DFT results

formula; case; functional; remark; BE(O 1s) relative to E_vac of the surface prior to adsorption (single-line experimental calibration) [eV]; ΔEB(O 1s) relative to the substrate line [eV]
α-cristobalite SiO₂(101) surface with 4.9 single silanol groups per nm²; "surface O atom (bonded to H and Si, and to Hf of the adsorbate; level with the adsorbate-free surface's top heavy atom) beside the adsorbed product of the step O-HfCl(OH)2* + H2O → O-Hf(OH)3* + HCl (earlier: HfCl4 binds at O-H and loses Cl as HCl, then H2O replaces the grafted group's Cl with OH, releasing HCl (twice)), surface coverage 0.61 nm⁻²"; HSE06 ΔSCF on r2SCAN+rVV10 geometries; "its lab check passed, but had no case like this; the product may have lower forms"; 539.70; 1.75
hydroxylated monoclinic HfO2(-111), with 2.3 terminal OH and 2.3 bridging OH per nm²; "surface O atom (bonded to H and Hf, and to Ga of the adsorbate; accepting an H bond from O; 0.1 Å above the adsorbate-free surface's top heavy atom) beside intact adsorbed GaEt3, coverage 0.76 per nm²"; HSE06 ΔSCF on r2SCAN+rVV10 geometries; its lab check passed, but had no case like this; 536.44; 1.25